First-principles data

1. alpha-Co, Pd–vacancy pair (Pd$_{\mathrm{Co}}$–Vac$_{\mathrm{Co}}$), in the lowest-energy configuration along its migration path: PBEsol (remark: a rival form or path lies close; the same calculation in RPBE missed its lab check) trace of the relaxation volume tensor 1.4 Å^3
2. Pd$_2$Si [#189], Sn diffusion via vacancies, Pd-site substitutional–vacancy pair, vacancy also on the Pd site: PBEsol on r²SCAN geometries (remark: not checked against measurements; an upper bound; activation energies built on it missed their lab check) activation energy for migration within the (001) plane 1.51 eV, maximum saddle-point energy of the dopant-moving jumps, with the lowest dopant–vacancy pair as zero 0.43 eV
3. substitutional F on the O site in amorphous Ga-Zn-O (Ga:Zn = 5:1), O site originally coordinated by three Ga atoms at 1.85, 1.85 and 1.89 Å: HISS (remark: a learned potential made the glass; not checked against measurements; one site in one model; one of its charges may have a lower form; the ion has left its site, so it's more like an interstitial near a neutral vacancy; it settled at another place or with other bonds) (-1/+1) transition level below the conduction band 0.43 eV
4. wurtzite AlN [P63mc], Ca on Al's site next to Si on Al's site, charge +1, spin 1/2, about C1 symmetry, nucleus: N with 4 Al at 1.86 to 1.91 Å, 2.79 Å from the atom with the most spin: HSE06 a$_{iso}$(¹⁴N) 3.78 MHz, ¹⁴N anisotropic hyperfine constant b (A∥ = a + 2b) 3.49 MHz, ¹⁴N quadrupole coupling constant e²qQ/h -0.10 MHz, Voronoi atomic spin population ρ 0.060 electrons, PAW-sphere s spin population of the atom 0.002 electrons, atomic p spin population ρ$_p$ (PAW sphere) 0.045 electrons
5. an extra Ir atom in hydrogenated amorphous carbon (a-C:H) with 36% H, charge 0, mean over cells' lowest sites: PBEsol on r²SCAN geometries (remark: not checked against measurements; the glass is a bond-switching model; charge or spin leaves the guest in some cells) solution energy with bulk iridium as the reference state 2.09 eV, solution energy relative to a free iridium atom -6.29 eV
6. amorphous Si3N4 with 4.3 NH2 and 4.3 NH per nm², etch step (*N)2(*NH)Si(NH2) + HF(g) + H2O(g) → (*N)2(*NH)SiF + H2O(g) + NH3(g) (HF replacing NH2, with H2O as the proton's relay), at the Si that starts bonded to N at 1.71, N at 1.71, N at 1.81 and N at 1.85 Å, whose 1.71 Å bond breaks, 1.16 nm² cell: RPBE//r²SCAN+rVV10 (remark: not checked against measurements; one patch of a glass that a learned potential made; one site of one small amorphous model; the surface is metastable, as it has a lower form) ΔE$_{ads}$ of the co-adsorbed reactant pair (negative if favorable) -1.02 eV
7. amorphous GaZnO_x (Ga/Zn = 1/2), Zn atom (bonded to 4 O; 3.98 Å from the defect) at interstitial H (charge +1; as a hydroxyl; nearest metals Zn at 2.4 Å, Zn at 2.5 Å, Zn at 2.6 Å, Zn at 3.2 Å and Zn at 3.2 Å): LAK on r²SCAN geometries (remark: such values missed their lab check; a learned potential made the glass) zinc-67 quadrupolar coupling C_Q 18.3 MHz
8. Rh on one Si site 0.6 Å below the Si-terminated hexagonal MoSi$_2$(10$\bar{1}$1) surface: RPBE on rescaled rev-vdW-DF2 geometries (remark: the same calculation in rev-vdW-DF2 missed its lab check on pure metals) E$_{sub}$ (Rh replacing Si, solid Rh and Si as references) 0.50 eV, energy of segregation from the corresponding site 4.5 Å deep to this site (negative if favorable) -0.89 eV
9. a-AlOF, ligand transfer F* + B(CH3)3 → CH3* + BF(CH3)2, which hands CH3 to a top Al atom (originally bonded to 4 F and 2 O), cell area 1.39 nm²: r²SCAN+rVV10 (remark: not checked against measurements; one site of one small amorphous model; the starting site has a lower form) adsorption energy of the reactant in the initial state, negative when bound -0.50 eV, reaction energy from the separated reactants to the separated products 0.71 eV, ΔE from separated reactants to adsorbed products, prior to desorption 0.86 eV
10. bond-breaking step CH$_3$CH(CH$_3$)OH* → CH$_3$CH(CH$_2$)OH* + H* on fluorine-precovered ruthenium (0001), 11.8 F nm⁻², A = 1.02 nm²: r²SCAN+rVV10//rev-vdW-DF2 (remark: the same calculation in rev-vdW-DF2 missed its lab check on clean surfaces' barriers; the barrier may be too high, as the path starts above the reactants' lowest state) activation barrier relative to the adsorbed reactant 1.39 eV, E$_{TS}$(covered) − E$_{TS}$(clean), both relative to the gas phase 0.25 eV
11. amorphous GaZnO_x (Ga/Zn = 1/5), Zn atom (bonded to 4 O; 3.63 Å from the defect) at an O vacancy holding one H (charge +1; as H on metal; the missing O was bonded to 1 Ga and 2 Zn; nearest metals Zn at 1.7 Å, Zn at 1.8 Å, Ga at 2.9 Å, Zn at 3.0 Å and Zn at 3.5 Å): HSE06 on r²SCAN geometries (remark: such values missed their lab check; a learned potential made the glass) zinc-67 quadrupolar coupling C_Q -26.6 MHz
12. 4H-SiC [#186], substitutional W on the Si site (W$_{\mathrm{Si}}$), 4H, Si(k) site, charge state +1, 1 unpaired electron, free-carrier scattering neglected, defect concentration 1×10²⁰ cm⁻³: r²SCAN + T-matrix and Boltzmann transport (remark: this method missed its lab check on dopants that give free carriers; the defect's scattering is probably a little low; leaves out scattering by the defect's spin or reorientation; rough, as its electronic state depends on the k-points) phonon thermal conductivity normal to the c-axis at 300 K 124 W m⁻¹ K⁻¹, c-axis lattice thermal conductivity κ$_L$ at 300 K 111 W m⁻¹ K⁻¹
13. periclase (MgO), substitutional B on the Mg site (B$_{\mathrm{Mg}}$), charge +1, C3v symmetry, local vibrational mode: the 3rd highest of 3: r2SCAN (remark: its lab check passed, but had no case like this) harmonic vibrational frequency shift on substituting ¹⁰B for the defect's ¹¹B 20.5 1/cm
14. bare monoclinic-phase HfO$_2$($\bar{1}$11), reaction TaCl5 → TaCl4* + Cl* (dissociative adsorption), simulation cell of area 1.31 nm²: transition-state theory on RPBE//r²SCAN+rVV10 (remark: r2SCAN+rVV10 missed its lab check on barriers) log10 of the rate constant (s⁻¹) for reaction from the adsorbed state at 100 °C 5.6, log10 of the rate constant (s⁻¹) for reaction from the adsorbed state at 200 °C 7.1, log10 of the rate constant (s⁻¹) for reaction from the adsorbed state at 300 °C 8.0, log10 of the rate constant (s⁻¹) for reaction from the adsorbed state at 400 °C 8.7
15. amorphous InGaO_x (In/Ga = 1/2), O atom (bonded to 1 In and 2 Ga; 2.83 Å from the defect) at an O vacancy (charge +2; the missing O was bonded to 2 In and 2 Ga; nearest metals In at 2.0 Å, Ga at 2.3 Å, Ga at 2.4 Å, In at 2.5 Å and In at 3.5 Å): r2SCAN (remark: such values missed their lab check; a learned potential made the glass) NQCC C_Q for ¹⁷O 5.26 MHz, asymmetry η$_Q$ of the quadrupole coupling tensor 0.10
16. near-interface O vacancy with added NH, for a-SiO$_2$ on a-InGaZnO$_4$, z = 1.3 Å into amorphous InGaZnO$_4$, with z = 0 at interface 1: HSE06 (remark: one site in one model; a lower structure may be missing; the passivant doesn't stay bonded at the defect; the defect moves or rebonds away from this site; an unsure charge correction; not checked against measurements) passivation reaction energy (negative if exothermic) exchanging atoms with N$_2$ molecules and H$_2$ molecules, Fermi level at mid-gap of amorphous InGaZnO$_4$ 0.82 eV, energy of the passivation reaction with NH$_3$ that releases H$_2$ (negative = exothermic), E$_F$ at midgap of amorphous InGaZnO$_4$ 1.94 eV